First-principles data

formula & case & theory & remark & result \\
\hline
free pair of neutral manganese and xenon atoms & vs. E$_{cm}$, classical scattering on the repulsive part of V(r), lowest state found & scalar-relativistic ωB97M-V & not checked against measurements & diffusion cross section at 100 eV 4.68 Å²; diffusion cross section at 300 eV 2.86 Å²; diffusion cross section at 1000 eV 1.51 Å²; diffusion cross section at 3000 eV 0.791 Å² \\
a 2-atom W cluster on α-cristobalite SiO2(101) with 4.9 NH2 per nm² & unreacted with the surface & r2SCAN+rVV10 & this method missed its lab check; rests on an intact structure that is metastable against reacting with the surface; the surface is metastable, as it has a lower form; the flat form isn't level & energy of the heaped or upright form less the flat-lying form -0.01 eV \\